Within r2SCAN+rVV10, SO2 (#41) is found to have a one-dimensional rms displacement of S atoms at 298 K of 0.188 angstrom and a one-dimensional rms displacement of O atoms at 298 K of 0.218 angstrom. Within r2SCAN, KAu(IO3)4 (#5) is found to have a one-dimensional rms displacement of K atoms at 298 K of 0.166 angstrom, a one-dimensional rms displacement of Au atoms at 298 K of 0.103 angstrom, a one-dimensional rms displacement of I atoms at 298 K of 0.109 angstrom and a one-dimensional rms displacement of O atoms at 298 K of 0.141 angstrom. Within r2SCAN, Cs2Mo3O9(SeO3) (#173) is found to have a one-dimensional rms displacement of Cs atoms at 298 K of 0.161 angstrom, a one-dimensional rms displacement of Mo atoms at 298 K of 0.086 angstrom, a one-dimensional rms displacement of Se atoms at 298 K of 0.094 angstrom and a one-dimensional rms displacement of O atoms at 298 K of 0.115 angstrom. GdCrO4 (#98) was studied in r2SCAN+U, where its one-dimensional rms displacement of Gd atoms at 298 K equals 0.070 angstrom, its one-dimensional rms displacement of Cr atoms at 298 K equals 0.068 angstrom and its one-dimensional rms displacement of O atoms at 298 K equals 0.098 angstrom.